Ca2Pd7InP3 (space group No. 119) by DFT-r2SCAN => P 3p electron count per atom (filled states) 4.0, occupied P 3p band center relative to the Fermi level -4.01 eV
C7H6ClNO (space group No. 14) by r2SCAN+rVV10 => hole effective mass at 23° from the a* axis 3.5 m₀, effective mass of holes at an angle of 7° to [10−1] 9.3 m₀
ScGaF6 (space group No. 225) by r2SCAN shifted to the HSE06 gap => RI (long-wavelength limit) 1.41, ε∞ 1.99, index of refraction n for 589 nm light 1.42, Abbe number (νd) 86, optical absorption edge at 1 μm⁻¹ (direct transitions only) 9.29 eV, calculated optical absorption onset relative to Eg 0.01 eV
La8IrAl2 (space group No. 12) by DFT-r2SCAN => free-carrier plasma energy without interband screening 2.44 eV, lowest of the three principal unscreened plasma energies 2.09 eV, position of the lowest plasmon resonance 11.35 eV, −Re(ε)/Im(ε) at a wavelength of 633 nm 0.22, total solar absorptance of an opaque surface 37 %, visible transmittance T_vis at a film thickness of 10 nm 19 %
Na4SrSi3O9 (space group No. 155) by DFT-r2SCAN => VB1–VB2 splitting 0.01 eV
Na3Li2ReO6 (space group No. 12) by r2SCAN with spin–orbit coupling => spin-orbit-induced spin splitting in the valence band 0.00 meV, VB spin-splitting coefficient α 0.00 eV Å, spin splitting of the conduction band 0.00 meV, conduction-band spin-splitting coefficient α 0.00 eV Å
WNi4Pt3 (space group C2/m) by DFT-r2SCAN (remark: metallic, and in good metals electrons carry most of the heat) => K/G 2.54, longitudinal wave speed cL 4.92 km s⁻¹, transverse speed of sound 2.50 km s⁻¹, vm 2.80 km s⁻¹, θD 356 K, minimal lattice thermal conductivity (k_min) 1.0 W m⁻¹ K⁻¹
PtCuAu2 (space group No. 99) by DFT-r2SCAN => Pt 5d PDOS at EF (states/eV/Pt atom) 0.46, Cu 3d PDOS at EF (states/eV/Cu atom) 0.16, Au 5d PDOS at EF (states/eV/Au atom) 0.096
EuIr2B2 (space group No. 70) by DFT-r2SCAN => resistivity × MFP, worst axis 45.0 ×10⁻¹⁶ Ω m², spin polarization P of the electric current 17 %
SrCaMnSe3 (space group Pnma) by r2SCAN+rVV10 => formation energy from the elements -1.82 eV atom⁻¹
PdInTiTe3 (space group P21/m) by r2SCAN+rVV10 => color coordinate L* 75, CIE 1976 a* coordinate -2, CIE b* 2, C*ab 3
Ba3Ir2O7 (space group No. 139) by DFT-r2SCAN => N(EF) 0.42 per eV per atom
BiCrGeO5 (space group No. 2) by r2SCAN+U => mean Bi Bader volume 17.6 Å3, mean Cr Bader volume 7.7 Å3, mean Ge Bader volume 7.7 Å3, mean O Bader volume 12.8 Å3
VMoZn4 (space group No. 216) by DFT-r2SCAN => Vzz at the V nucleus 0.00 ×10²¹ V/m², Vzz at the Mo nucleus 0.00 ×10²¹ V/m², Vzz at the Zn nucleus 2.15 ×10²¹ V/m², EFG asymmetry (Zn) 0.00, modulus of the zinc nuclear quadrupole coupling e²Qq/h 6.33 MHz, frequency of the uppermost Zn NQR line 1.90 MHz
TlIF6 (space group R-3m) by DFT-r2SCAN => dNN(I–F) 2.00 Å, dNN(Tl–F) 2.95 Å
LaCu4Zn2 (space group I4/mmm) by DFT-r2SCAN => Vzz at the La nucleus -8.13 ×10²¹ V/m², EFG asymmetry (La) 0.00, modulus of the lanthanum nuclear quadrupole coupling e²Qq/h 40.5 MHz, frequency of the uppermost La NQR line 8.68 MHz, Vzz at the Cu nucleus 2.77 ×10²¹ V/m², EFG asymmetry (Cu) 0.54